Computed values

1. NbTaYLaO8 (space group C2, monoclinic): PBE (remark: doubtful: it includes the strain energy of another functional's geometry) enthalpy of mixing ΔH_mix from the C2 end members LaYNb2O8 and LaYTa2O8 0.680 meV atom⁻¹